First-principles data

Compound & Space group & Theory & Remark & H$_{2}$O dissociation barrier from the adsorbed state, with energies and relaxed structures from a machine-learned interatomic potential [eV] & Energy of the H$_{2}$O dissociation transition state, optimised and evaluated with a machine-learned interatomic potential [eV] \\
\hline
rock-salt hafnium(IV) carbide(100) slab & #225 & PET-MAD, on structures that it relaxed and DFT didn't & on (100), O next to Hf, H to C and Hf & 0.31 & -0.35 \\
O$_{16}$SnTi$_{7}$(021) slab & #11 & PET-MAD, on structures that it relaxed and DFT didn't & on (021), O next to Sn, H to O and Sn & 0.53 & -0.41 \\
NbPdTa$_{10}$(100) slab & #123 & PET-MAD, on structures that it relaxed and DFT didn't & on the Ta5Pd side of (100), O next to Ta, H to Pd and Ta & 0.34 & -0.57 \\